Compound; Space group; System; Method; Remark; Result
Pb2NbO2(SeO3)2Cl; P21; N atom occupying an O lattice site (N_O), Wyckoff position 2a (0.44, 0.22, 0.37); r2SCAN with HSE06 band edges; further charges may be stable; "number of unpaired electrons in the +3 charge state 0.00; number of unpaired electrons in the 0 charge state 1; number of unpaired electrons in the -1 charge state 0.00"
NbCo2B(011) surface; P21/c; outermost layer Co, subsurface B; r²SCAN; -; direction-averaged surface stress (tensile positive) 2.4 N/m